formula & space group & case & functional & remark & result \\
\hline
cubic TaRuPt₄ & F-43m, cubic & - & PBEsol & doubtful & density of states within about 0.2 eV of the Fermi level 0.709 states/eV per atom \\
tetragonal Fe₂Ni₉Si & P4/mmm, tetragonal & - & mBEEF & - & magnetic moment 0.95 μB per atom \\
monoclinic Zn₂LaAuTe₄ & P2/m, monoclinic & pressurized to 2 GPa & PBEsol & doubtful: the cell's symmetry or starting geometry may have kept it from a lower structure & volume 25.3 Å³ per atom \\
monoclinic Sc₆Bi₄SeS & C2, monoclinic & - & r²SCAN & - & density 6.880 g/cm³; mean distance to the nearest neighbour 2.806 Å; lattice constant a 7.164 Å; lattice constant b 12.30 Å; lattice constant c 7.062 Å; β of the conventional cell 109.3 ° \\
tetragonal BaLaMn₂S₅ & P4/mmm, tetragonal & - & WC & - & volume 21.5 Å³ per atom \\
orthorhombic Au₂CdSiSe₄ & Pmn2₁, orthorhombic & - & M05 & - & calculated smallest direct gap 2.974 eV; median energy of the optical transitions 6.383 eV \\
trigonal CoCu₂In₃ & P-3m1, trigonal & - & MS1 & doubtful: it includes the strain energy of another functional's geometry & formation energy 0.13 eV per atom \\
WCo2 & C2/m & at 12 GPa & PET-OMat-S (machine-learned potential) & - & volume 11.7 Å³ per atom \\
tetragonal ZrAgSn & I4/mmm, tetragonal & - & PBEsol & - & volume 20.5 Å³ per atom \\
orthorhombic Ag₂InSbSe₄ & Fmmm, orthorhombic & - & SevenNet-0 (machine-learned potential) & - & volume 23.6 Å³ per atom \\
tetragonal MgCuP & P4/nmm, tetragonal & - & HSE06 & - & calculated smallest direct gap 1.160 eV; hole mass (harmonic mean over directions) 0.192 m_e; shear modulus (Hill average) 49.68 GPa; Young's modulus (Hill average) 127.1 GPa; elastic constant C11 184.5 GPa; elastic constant C12 24.82 GPa \\
trigonal Ru₃PtNi₂ & P3m1, trigonal & - & SevenNet-l3i5 (machine-learned potential) & - & elastic constant C44 56.63 GPa; Poisson's ratio (Hill average) 0.365; longitudinal speed of sound in a polycrystal 5.194 km/s; transverse speed of sound in a polycrystal 2.393 km/s; elastic Debye temperature 336.7 K \\
B19 TiPt & - & - & HSE06 & doubtful: it includes the strain energy of another functional's geometry & formation energy -1.05 eV per atom \\
Si2BiO3 & Cmcm & - & r2SCAN+rVV10 & - & volume 18.3 Å³ per atom \\
Eu2Pt & Fm-3m & - & PBEsol+SOC & - & magnetic moment 4.62 μB per atom \\
monoclinic Cs₂Mg₂KTlTe₄ & Cm, monoclinic & - & HSE06 & - & shortest distance from K to its first shell of neighbours 3.355 Å; longest distance from K to its first shell of neighbours 3.927 Å \\